DFT results

Formula	Functional	Remark	Result
ZrRh3 on Ge(110)	r2SCAN meta-GGA	-	energy per unit interface area -0.09 J/m²
tetragonal MoSi<sub>2</sub>(101)/monoclinic SrBi<sub>2</sub>O<sub>4</sub>(100)	r2SCAN+rVV10	-	shortest interatomic distance across the interface 1.70 angstrom; interface dipole barrier 2.35 eV
interface of AlN with Al<sub>0.25</sub>Ga<sub>0.75</sub>N, strained to GaN (0001)	HSE06 + SOC	-	conduction band offset ΔE<sub>c</sub> (positive if lower in AlN) -1.093 eV; calculated energy gap of AlN 5.080 eV; calculated energy gap of Al<sub>0.25</sub>Ga<sub>0.75</sub>N 3.683 eV
MgPd in contact with ZnO(000-1)	r2SCAN meta-GGA	-	energy per unit interface area -0.73 J/m²
amorphous Al<sub>0.6</sub>Hf<sub>0.4</sub>O<sub>1.46</sub>N<sub>0.16</sub>/GaN interface	r2SCAN with hybrid band edges	a learned potential made the glass; this method failed a lab check: barrier for electrons	conduction band offset ΔE<sub>c</sub> (positive if lower in GaN) 2.243 eV
Ti3Pb on amorphous ZrO2	r2SCAN meta-GGA	a learned potential made the glass	metal work function after separation from the dielectric 3.585 eV; unrelaxed W<sub>ad</sub> 2.174 J/m²
tetragonal TiGa<sub>3</sub>(001)/orthorhombic K<sub>2</sub>Se<sub>3</sub>(010)	r2SCAN+rVV10	-	shortest interatomic distance across the interface 2.41 angstrom; interface dipole barrier 0.24 eV
interface between copper and tungsten	r2SCAN meta-GGA	-	specific interface energy σ<sub>int</sub> 1.336 J/m²; work of separation W<sub>sep</sub> 3.778 J/m²